Formula & Symmetry & System & Functional & Remark & Result \\
\hline
bare Mo(110) slab & - & reaction BuCCH → C6H9* + H* (by C-H scission; BuCCH = 1-hexyne), cell footprint 1.12 nm² & RPBE//r2SCAN+rVV10 & r2SCAN+rVV10 missed its lab check on barriers & activation barrier from the adsorbed state 1.06 eV; transition-state energy relative to the separated reactants -1.78 eV \\
the reaction Co(CH2CHCH2)(CO)* → Co(CH2CHCH2)* + CO* on Co(0001) & - & - & harmonic transition-state theory on RPBE//rev-vdW-DF2 & - & log10 k_fwd (s⁻¹) at 200 °C 11.2; log10 k_fwd (s⁻¹) at 300 °C 11.5; log10 k_fwd (s⁻¹) at 400 °C 11.6; log10 of the site-normalized backward rate constant in s⁻¹ at unit coverages, 300 °C 11.8 \\
the aqueous cleavage of the Si-N bond of SiH3-NHSiH3 (a cluster model of hydrogen-rich nitride or polysilazane) by HF2⁻ & - & 3 further explicit waters, etchant at 1 mol/L, associative path & ωB97M-V/SMD//B3LYP-D4 & this method missed its lab check; the change with temperature is unreliable; ωB97M-V's Si-N barriers are far below those from measured etch rates & Gibbs energy of activation at 80 °C taken as the largest increase from the reactants or any preceding minimum 53.0 kJ/mol; log10 k (Eyring, per bond, k in s⁻¹, 80 °C, 1 M etchant) 5.0 \\
NH₂/NH-terminated amorphous Si₃N₄ (4.3 NH₂/nm², 4.3 NH/nm²) & - & reaction C3H4F3S* → C3H3F3 + S* + H* at a full inhibitor layer of CF3C2H4SH (bound by CF3C2H4SH + NH2* → C3H4SF3* + NH3; 3.4 per nm²), cell footprint 1.16 nm² & transition-state theory on r2SCAN+rVV10 & this method missed its lab check on layers' densities and losses; its edge-sharing tetrahedra may be unusually reactive; one patch of a glass that a learned potential made; the slab has a lower form & log10(k_des/s⁻¹) of the gaseous product at 250 °C 12.3 \\
Ga_Ta defect 0.8 Å beneath the Si-terminated (101̄2) surface of TaSi₂ & - & structural relaxation displaces gallium from the site & rev-vdW-DF2 & - & z(Ga) − z(top atoms of clean surface) -0.24 Å; off-centre displacement of the gallium atom 0.84 Å; closest gallium–silicon contact distance 2.74 Å; closest gallium–tantalum contact distance 2.86 Å; atoms-in-molecules (AIM) charge of gallium 0.24 e; maximal displacement magnitude among host atoms 1.08 Å \\
CH₂NCHC* → CHNCHC* + H* on Co/Si-terminated CoSi(100) & - & - & optB88-vdW//rev-vdW-DF2 & the same calculation in rev-vdW-DF2 missed its lab check & intrinsic activation energy of the surface step, from the adsorbed reactant 0.80 eV \\
α-quartz silica & P3₂21 & V(Si) defect, net magnetization 1 μB (q = -3), 0 μB (q = -4), metastable geometry for q = -4 & DD-r2SCAN & an unsure charge correction & trap level Et − Ev (3−/4−) 7.03 eV; trap depth Ec − Et (3−/4−) 3.55 eV \\
vacuum-separated ZrO₂ (100) slab containing 6 cation planes and constructed from the non-centrosymmetric orthorhombic structure (space group Pca2_1) & - & c-axis polarization, 1 H₂O added to each side of the slab, in-plane cell area 26 Å² & HSE06 on r2SCAN+rVV10 geometries & the same calculation in r2SCAN+rVV10 missed its lab check & surface energy per unit area (mean of both faces, relative to the crystal and free H2O at 0 K) 0.36 J/m2; E_ads per H₂O on the clean slab (negative if exothermic) -1.621 eV \\